LAK on r²SCAN geometries run on amorphous In-Ga-Zn oxide (In:Ga:Zn = 4:1:1), Ga atom (bonded to 4 O; 3.38 Å from the defect) at interstitial H (charge -1; as H on metal; nearest metals In at 1.7 Å, In at 2.1 Å, In at 3.1 Å, Ga at 3.2 Å and Ga at 3.4 Å) (remark: such values missed their lab check; a learned potential made the glass; usually not the lowest form at this charge) finished: ⁷¹Ga quadrupolar coupling constant C_Q = 14.9 MHz
r²SCAN with semicore states run on amorphous indium gallium oxide with an atomic In:Ga ratio of 1:5, Ga atom (bonded to 5 O at 1.86 to 2.09 Å), no defects, quench #1 (remark: such values missed their lab check; a learned potential made the glass) finished: ⁷¹Ga quadrupolar coupling constant C_Q = 21.0 MHz
LAK on r²SCAN geometries run on amorphous InGaZnO4, Ga atom (bonded to 5 O at 1.89 to 2.04 Å), defect-free, quenched sample 2 (remark: such values missed their lab check; a learned potential made the glass) finished: ⁷¹Ga quadrupolar coupling constant C_Q = -10.0 MHz
LAK on r²SCAN geometries run on amorphous gallium zinc oxide with an atomic Ga:Zn ratio of 5:1, Ga atom (bonded to 4 O; 3.07 Å from the defect) at an O vacancy holding two H (charge +2; as one H on metal and a hydroxyl; the missing O was bonded to 3 Ga; nearest metals Ga at 1.8 Å, Ga at 1.9 Å, Ga at 2.2 Å, Ga at 3.4 Å and Ga at 3.7 Å) (remark: such values missed their lab check; a learned potential made the glass) finished: ⁷¹Ga quadrupolar coupling constant C_Q = -23.4 MHz
LAK on r²SCAN geometries run on amorphous Ga2O3, Ga atom (bonded to 4 O; to 5 O without the defect; 3.89 Å from the defect) at interstitial H (charge -1; as H on metal; nearest metals Ga at 1.6 Å, Ga at 2.3 Å, Ga at 2.6 Å, Ga at 2.7 Å and Ga at 3.1 Å) (remark: such values missed their lab check; a learned potential made the glass; usually not the lowest form at this charge; includes a lasting rearrangement of the glass) finished: ⁷¹Ga quadrupolar coupling constant C_Q = -17.1 MHz
r2SCAN run on amorphous gallium zinc oxide with an atomic Ga:Zn ratio of 1:2, Ga atom (bonded to 4 O; 3.49 Å from the defect) at interstitial H (charge +1; as a hydroxyl; nearest metals Zn at 2.5 Å, Zn at 2.7 Å, Zn at 2.8 Å, Ga at 2.8 Å and Ga at 3.1 Å) (remark: such values missed their lab check; a learned potential made the glass; includes a lasting rearrangement of the glass; the sign means little, as η is near 1) finished: ⁷¹Ga quadrupolar coupling constant C_Q = -27.0 MHz, asymmetry parameter of the nuclear quadrupole interaction = 0.94
LAK on r²SCAN geometries run on amorphous indium gallium oxide with an atomic In:Ga ratio of 1:1, Ga atom (neighbours O at 1.81, 1.85 and 1.86 Å; H at 1.58 Å; nearest metal Ga at 2.98 Å; 1.58 Å from the defect) at an O vacancy holding one H (charge -1; as H on metal; the missing O was bonded to 2 In and 1 Ga; nearest metals Ga at 1.7 Å, In at 2.3 Å, In at 2.4 Å, Ga at 3.1 Å and In at 3.2 Å) (remark: such values missed their lab check; a learned potential made the glass; metals trap two of the electrons, and in HSE06 such forms are almost never as stable as charge +1) finished: ⁷¹Ga quadrupolar coupling constant C_Q = -8.9 MHz, asymmetry parameter of the nuclear quadrupole interaction = 0.43
LAK on r²SCAN geometries run on In-Ga-Zn oxide (amorphous, 1:3:6 metal atomic ratio), Ga atom (bonded to 4 O; 3.45 Å from the defect) at interstitial H (charge -1; as H on metal; nearest metals Zn at 1.6 Å, Zn at 1.7 Å, Ga at 2.3 Å, Zn at 2.8 Å and In at 3.1 Å) (remark: such values missed their lab check; a learned potential made the glass; usually not the lowest form at this charge) finished: ⁷¹Ga quadrupolar coupling constant C_Q = -19.9 MHz